Formula & Space group & Theory & Result \\
\hline
CaPd9In2 & P4/mmm & r²SCAN & ρλ figure of merit along the worst transport axis 17.5 ×10⁻¹⁶ Ω m² \\
K$_2$UNp$_2$Te$_6$ & C2/m, no. 12 & HSE06 & calculated min. direct gap 1.48 eV \\
Ca$_4$PCl$_5$ & C2/m, no. 12 & HSE06 & calculated E$_{gap}$ 2.78 eV \\
AgZnCr$_4$Se$_8$ & F-43m, no. 216 & r²SCAN & bulk elastic modulus 75 GPa \\
Hf$_3$SiO$_8$ & I-42m, no. 121 & GW (G0W0@r²SCAN) & calculated E$_{gap}$ 6.92 eV \\
YPt2Zn4 & P42/mnm & r²SCAN & shear modulus G 30.0 GPa; modulus of elasticity in tension 83.2 GPa; transverse contraction ratio 0.39; crystallographic density D$_x$ 10.5 g/cc; bulk modulus of elasticity 121 GPa; elastic anisotropy (universal index) 0.38 \\
Sr$_2$Ir$_4$AlSi$_3$ & P-4m2, no. 115 & r²SCAN & reflectivity (450 nm) 48 %; reflectivity (550 nm) 48 %; reflectivity (633 nm) 54 %; reflectivity (650 nm) 54 % \\
TiCuSn & P6$_3$/mmc, no. 194 & r²SCAN & Bader partial charge averaged over Ti sites 1.14 e; Bader partial charge averaged over Cu sites -0.53 e; Bader partial charge averaged over Sn sites -0.61 e \\
C10H9NO4 & P-1 & r²SCAN+rVV10 & C44 17.2 GPa; C55 4.6 GPa; C66 9.1 GPa; C14 -0.5 GPa; C15 1.7 GPa; C16 1.7 GPa \\
PuCl$_4$F & I4/m, no. 87 & r²SCAN+rVV10 & shear modulus G 11.0 GPa; modulus of elasticity in tension 27.0 GPa; transverse contraction ratio 0.23; crystallographic density D$_x$ 4.20 g/cc; bulk modulus of elasticity 10.4 GPa; elastic anisotropy (universal index) 6.0 \\
K$_2$PbSnTe$_4$ & I-42m, no. 121 & r²SCAN+rVV10 & energy separation ΔE to the next valence band 0.72 eV \\
CsRb$_2$BiBr$_6$ & P2$_1$/c, no. 14 & r²SCAN+rVV10 & EFG V$_{zz}$ (Cs) 5.51 ×10²¹ V/m²; asymmetry parameter η of the Cs EFG tensor 0.79; size of the Cs NMR quadrupolar coupling C$_Q$ 0.457 MHz; position of the highest-frequency peak in the cesium NQR spectrum 0.091 MHz; EFG V$_{zz}$ (Rb) 2.80 ×10²¹ V/m²; asymmetry parameter η of the Rb EFG tensor 0.45 \\
Ba$_3$Pd$_7$Cu$_2$ & R-3m, no. 166 & r²SCAN & per-atom electron population of the occupied Ba(5p) states 5.9; occupied Ba 5p band centre relative to E$_F$ -13.54 eV; per-atom electron population of the occupied Pd(4d) states 9.5; occupied Pd 4d band centre relative to E$_F$ -2.53 eV; per-atom electron population of the occupied Cu(3d) states 9.8; occupied Cu 3d band centre relative to E$_F$ -2.27 eV \\
C15H14N2O3 & C2/c & r²SCAN+rVV10 & electron effective mass m$_n$* (density of states) 3.8 m₀; effective density of states at the conduction band edge at room temperature 1.9e+20 cm^-3; spacing of the two lowest CBs 0.21 eV; effective mass of holes 8.3 m₀; density of states effective mass of holes 16 m₀; valence-band effective DOS at room temperature 1.6e+21 cm^-3 \\
(C$_4$H$_{10}$N$_2$)(C$_6$H$_6$O$_2$) & P-1, no. 2 & r²SCAN+rVV10 & per-atom electron population of the occupied N(2p) states 3.6; occupied N 2p band center relative to the valence band maximum -5.10 eV \\
Sc$_6$SbS$_4$ & Cmcm, no. 63 & r²SCAN & interband contribution to ε$_2$ at 3 eV 3.7; interband contribution to ε$_2$ at 5 eV 6.0 \\